First-principles data

crystal; system; theory; remark; result
gaseous As(OMe)2⁺; singlet, cation of: dimethoxoarsenic; ωB97X-D3(BJ); -; "Hirshfeld charge on the As atom 0.79 e; least positive Hirshfeld charge on one methoxo ligand 0.10 e; most positive Hirshfeld charge on one methoxo ligand 0.11 e"
Y,Ta-codoped polar orthorhombic HfO₂ (Pca2₁) with 12.5% Y and 12.5% Ta on the cation sites; fully relaxed, one Hf₂₄Y₄Ta₄O₆₄ special quasirandom structure (SQS), single-domain, x_1 along the long axis and x_3 along P, with P referenced to fluorite; r2SCAN+rVV10; not checked against measurements; "elastic constant C44 93 GPa; elastic constant C55 90 GPa; elastic constant C66 132 GPa"
CH₃-functionalized a-SiO₂ with 4.1 Si-CH₃ sites per nm²; C atom (bonded to H, O and 2 C) of intact adsorbed AlMe2(OiPr), adsorption density 0.69 nm⁻²; PBEsol ΔSCF on r2SCAN+rVV10 geometries; "not checked against measurements; one small patch, and a learned potential made the glass"; core-level C 1s binding-energy shift (relative to C bonded to H, O and 2 C in gaseous AlMe2(OiPr)) -0.27 eV
SiH-covered Ru(0001); slab area 1.02 × 10⁻¹⁴ cm² per cell; optB88-vdW//rev-vdW-DF2; -; "mean formation energy per adsorbate (1.0 per nm², against SiH4(g) and H2(g)) -1.51 eV; mean formation energy per adsorbate (5.9 per nm², against SiH4(g) and H2(g)) -1.64 eV; mean formation energy per adsorbate (7.9 per nm², against SiH4(g) and H2(g)) -1.60 eV; mean formation energy per adsorbate (9.8 per nm², against SiH4(g) and H2(g)) -1.56 eV; mean formation energy per adsorbate (11.8 per nm², against SiH4(g) and H2(g)) -1.44 eV; mean formation energy per adsorbate (13.8 per nm², against SiH4(g) and H2(g)) -1.15 eV"
an isolated pair of neutral B and Ar atoms; lowest electronic state found, head-on collision, by centre-of-mass energy; scalar-relativistic CCSD(T); not checked against measurements; "distance of closest approach (at 1000 eV) 0.2955 Å; distance of closest approach (at 3000 eV) 0.1671 Å"
reaction Mo((CH3)3CN)2(C2H5)Cl* → Mo((CH3)3CN)2(C2H4)Cl* + H* on Mo(110); -; RPBE//rev-vdW-DF2; "this method puts whole depositions too far uphill; a bond is so stretched that an adsorbate may be little more than its pieces"; reaction energy (each species adsorbed separately) -0.36 eV
W(110) with adsorbed CCHCHC; -; RPBE//rev-vdW-DF2; the same calculation in rev-vdW-DF2 missed its lab check; formation energy (against CH4(g) and H2(g)) 3.85 eV
glassy InGaZnO₄; "O atom (bonded to 2 In and 1 Ga; 3.68 Å from the defect) at an O vacancy holding two H (charge +2; as one H on metal and a hydroxyl; the missing O was bonded to 2 In, 1 Ga and 1 Zn; nearest metals Ga at 2.0 Å, In at 2.2 Å, Zn at 2.5 Å, In at 2.5 Å and Zn at 3.2 Å)"; r²SCAN; "not checked against measurements; a learned potential made the glass; without the cell's charged background, about 0.2 eV higher per unit of positive charge; with the core hole its sign may differ"; "initial-state O 1s binding-energy shift (relative to its element's mean in the defect-free film) -0.08 eV; initial-state O 1s binding-energy shift (relative to the same atom without the defect) 0.08 eV"